First-principles data

zinc-blende gallium(III) arsenide in F-43m, gallium–silicon defect pair (Ga(As)–Si(As)), in its lowest form at each charge; DD-r²SCAN (remark: the spin is unsure); (1+/0) defect level above the top of the valence band: 0.10 eV; pressure coefficient of ε(+1/0) − EV: -6 meV/GPa; pressure dependence of the (+1/0) level depth below EC, d(EC − ET)/dP: 120 meV/GPa